Q: What does r2SCAN meta-GGA give for MgRh4Sn3 [I4/mmm] (remark: metallic, and in good metals electrons carry most of the heat)?
A: The ratio of bulk to shear moduli (K/G) is 3.07, the longitudinal acoustic velocity is 4.76 km/s, the transverse acoustic velocity is 2.27 km/s, the average sound velocity is 2.55 km/s, the Debye temperature is 299 K and the minimum lattice thermal conductivity κ_min is 0.80 W/m·K.

Q: What does r2SCAN meta-GGA give for CRhZr3 [Cmcm] (remark: metallic, and in good metals electrons carry most of the heat)?
A: The ratio of bulk to shear moduli (K/G) is 2.71, the longitudinal acoustic velocity is 5.62 km/s, the transverse acoustic velocity is 2.79 km/s, the average sound velocity is 3.13 km/s, the Debye temperature is 360 K and the minimum lattice thermal conductivity κ_min is 0.93 W/m·K.

Q: What does r²SCAN+rVV10 give for P2TeY3 [P6_3/mmc] (remark: metallic, and in good metals electrons carry most of the heat)?
A: The ratio of bulk to shear moduli (K/G) is 1.48, the longitudinal acoustic velocity is 5.59 km/s, the transverse acoustic velocity is 3.33 km/s, the average sound velocity is 3.69 km/s, the Debye temperature is 377 K and the minimum lattice thermal conductivity κ_min is 0.80 W/m·K.

Task: estimate the r2SCAN meta-GGA result for AlCoTa [P-62m] (remark: metallic, and in good metals electrons carry most of the heat).
Answer: ratio of bulk to shear moduli (K/G) 1.92, longitudinal acoustic velocity 5.68 km/s, transverse acoustic velocity 3.15 km/s, average sound velocity 3.51 km/s, Debye temperature 432 K and minimum lattice thermal conductivity κ_min 1.1 W/m·K

Task: estimate the r2SCAN meta-GGA result for V3Se2S2 [C2/m].
Answer: ratio of bulk to shear moduli (K/G) 1.36, longitudinal acoustic velocity 5.52 km/s, transverse acoustic velocity 3.36 km/s, average sound velocity 3.71 km/s, Debye temperature 420 K and minimum lattice thermal conductivity κ_min 0.98 W/m·K

Q: What does r2SCAN meta-GGA give for Nb5Se8Sn [C2/m] (remark: metallic, and in good metals electrons carry most of the heat)?
A: The ratio of bulk to shear moduli (K/G) is 2.14, the longitudinal acoustic velocity is 4.11 km/s, the transverse acoustic velocity is 2.21 km/s, the average sound velocity is 2.47 km/s, the Debye temperature is 266 K and the minimum lattice thermal conductivity κ_min is 0.62 W/m·K.

Task: estimate the r²SCAN+rVV10 result for AsLa4P2Se [P2/m] (remark: metallic, and in good metals electrons carry most of the heat).
Answer: ratio of bulk to shear moduli (K/G) 1.68, longitudinal acoustic velocity 4.92 km/s, transverse acoustic velocity 2.84 km/s, average sound velocity 3.15 km/s, Debye temperature 308 K and minimum lattice thermal conductivity κ_min 0.64 W/m·K

Q: What does r2SCAN meta-GGA give for BaCa2H14Ti2 [I4/mmm]?
A: The ratio of bulk to shear moduli (K/G) is 1.44, the longitudinal acoustic velocity is 6.19 km/s, the transverse acoustic velocity is 3.71 km/s, the average sound velocity is 4.11 km/s, the Debye temperature is 574 K and the minimum lattice thermal conductivity κ_min is 1.7 W/m·K.

Task: estimate the r2SCAN meta-GGA result for Au3BiCa2 [Pmm2] (remark: metallic, and in good metals electrons carry most of the heat).
Answer: ratio of bulk to shear moduli (K/G) 2.72, longitudinal acoustic velocity 2.94 km/s, transverse acoustic velocity 1.46 km/s, average sound velocity 1.64 km/s, Debye temperature 169 K and minimum lattice thermal conductivity κ_min 0.39 W/m·K

Task: estimate the r2SCAN meta-GGA result for YCuZn2 [Cmcm] (remark: metallic, and in good metals electrons carry most of the heat).
Answer: ratio of bulk to shear moduli (K/G) 2.64, longitudinal acoustic velocity 4.42 km/s, transverse acoustic velocity 2.22 km/s, average sound velocity 2.48 km/s, Debye temperature 286 K and minimum lattice thermal conductivity κ_min 0.74 W/m·K

Task: estimate the r2SCAN meta-GGA result for O3SrZr [Imma].
Answer: ratio of bulk to shear moduli (K/G) 1.91, longitudinal acoustic velocity 7.10 km/s, transverse acoustic velocity 3.94 km/s, average sound velocity 4.39 km/s, Debye temperature 543 K and minimum lattice thermal conductivity κ_min 1.4 W/m·K

Task: estimate the r2SCAN meta-GGA result for FO4Rb3 [Immm].
Answer: ratio of bulk to shear moduli (K/G) 2.29, longitudinal acoustic velocity 3.34 km/s, transverse acoustic velocity 1.76 km/s, average sound velocity 1.96 km/s, Debye temperature 213 K and minimum lattice thermal conductivity κ_min 0.51 W/m·K